Simulation summary

With HSE06 hybrid DFT, we obtain for Hf substituting for Zr in CrZrCN (space group R3m) (25% Hf) (remark: not the ground state) a total spin moment per cell of 11.71 Bohr magnetons and a largest local magnetic moment (spin contribution) of 2.704 Bohr magnetons.